Calculations on NaAu2Ga [Pnma] with DFT-r2SCAN yield a highest zone-centre vibrational wavenumber excluding the longitudinal-optical (LO) shift of 216 1/cm and a min. optical phonon freq. of -16 1/cm.
Calculations on Ti3GeO8 [P2/m] with DFT-r2SCAN yield a D_calc of 4.70 g/cm^3, an energy relative to competing phases of 15 meV per atom and a cohesive energy of 6.32 eV per atom.
Calculations on calcium diazide (Ca(N3)2) [Fddd] with r2SCANh yield a V/N of 13.1 A^3/atom.
With DFT-r2SCAN, we obtain for the (211) surface plane of Cu8In [I4/mmm] a surface energy per unit area of 1.43 J/m².
Calculations on ScSbTe [Pnma] (start: HSE06) with G₀W₀@HSE06 yield a min. Eg^dir (G0W0, HSE06 start) of 0.81 eV and a minimum direct gap minus fundamental gap (G0W0 on HSE06) of 0.52 eV.
With DFT-r2SCAN, we obtain for the (100) surface plane of ScGaN2 [Pmc21] a surface energy per unit area of 1.63 J/m².
Calculations on Cu2CdSiSe4 [Pmn21] with r2SCAN+rVV10 yield an incompressibility of 70 GPa.
Calculations on CoPd5 [C2/m] with DFT-r2SCAN yield an incompressibility of 179 GPa.
With DFT-HSE06, we obtain for Sc6MoO12 [R-3] a computed Eg of 3.80 eV.
With DD-r2SCANH with spin-orbit coupling, we obtain for lithium calcium germanate (Li2CaGeO4) [I-42m] an excess of the smallest direct bandgap over the fundamental bandgap at the DD-r2SCANH level of 0.02 eV.
Calculations on Ag2HgSnTe3S [Cm] with DFT-r2SCAN yield an electron-phonon coupling strength calculated with r2SCAN at a hole concentration of 0.1 per atom of 0.33, a logarithmic average phonon frequency ω_log at 0.1 holes per atom in r2SCAN of 5.3 meV, an anisotropic Tc at a doping of 0.1 holes per atom (r2SCAN) of 0.0 K and a r2SCAN Tc for p-type doping of 0.1 holes per atom of 0.0 K.
With HSE06, intrinsic part, bands filled at 300 K, we obtain for Ag7Al3 [Amm2] a HSE06 SHC of -98 ħ/e S/cm and a HSE06 spin Hall conductivity with spin polarization parallel to the spin current of 173 ħ/e S/cm.